Calculated properties

1. loss of one O atom from adsorbed HCHO to the Mo(321) surface, leaving CH₂* and O*: optB88-vdW//rev-vdW-DF2 (remark: the same calculation in rev-vdW-DF2 missed its lab check) activation energy from the adsorbed reactant 0.24 eV, energy of the activated complex relative to the reactant in the gas phase -2.22 eV
2. reaction Ru(cymene)(chd)* → Ru(cyclo[C(C(CH3)2)CHCHC(CH3)CHCH])(chd)* + H* on Ru(0001) precovered with 5.7 NH per nm², 1.59 nm² cell, chd: 1,3-cyclohexadiene, cymene: p-cymene: r²SCAN+rVV10//rev-vdW-DF2 (remark: the same calculation in rev-vdW-DF2 missed its lab check on clean surfaces' barriers; the barrier may be too high, as the path starts above the reactants' lowest state) activation energy from the adsorbed reactant 0.62 eV
3. the reaction IrF* → Ir* + F* on Ir(111) precovered with 16.5 Si per nm², 1.03 nm² cell: optB88-vdW//rev-vdW-DF2 (remark: the same calculation in rev-vdW-DF2 missed its lab check on clean surfaces' barriers; the surface itself rearranges; the layer rearranges into a lower form than its reference; the layer has a lower arrangement that the search missed; the barrier may be far too high, as the path may not begin at the reactant's lowest pose; counts from the reactant's rearranged layer; the top may be too high, as its layer is in a higher form than the reactant's; the layer is metastable) activation energy from the adsorbed reactant 0.66 eV
4. the reaction Rh(CH3)(PF3)2* → Rh(PF3)2* + CH3* on Rh(111): rev-vdW-DF2 (remark: this method missed its lab check; DFT didn't follow the whole path) activation energy from the adsorbed reactant 0.21 eV